Calculated properties

Q: What does harmonic transition-state theory on rev-vdW-DF2 give for the reaction Ru(cymene)(chd)* → Ru(cyclo[CH2CHCHCHCHCH])(cymene)* + H* on Ru(0001) precovered with 5.7 CO per nm² (1.59 nm² cell, chd: 1,3-cyclohexadiene, cymene: p-cymene) (remark: this method missed its lab check on clean surfaces' barriers; may be too fast, as any rise to the separated fragments isn't counted)?
A: The log10 of the forward rate constant in s⁻¹ (200 °C) is 7.8, the log10 of the forward rate constant in s⁻¹ (300 °C) is 8.8 and the log10 of the forward rate constant in s⁻¹ (400 °C) is 9.5.

Task: estimate the harmonic transition-state theory on rev-vdW-DF2 result for the reaction chd* → cyclo[CH2CHCHCHCHCH]* + H* on Rh(111) precovered with 1.9 (Cp) per nm² (1.57 nm² cell, chd: 1,3-cyclohexadiene) (remark: this method missed its lab check on clean surfaces' barriers; may be too fast, as any rise to the separated fragments isn't counted).
Answer: log10 of the forward rate constant in s⁻¹ (200 °C) 10.1, log10 of the forward rate constant in s⁻¹ (300 °C) 10.6 and log10 of the forward rate constant in s⁻¹ (400 °C) 11.0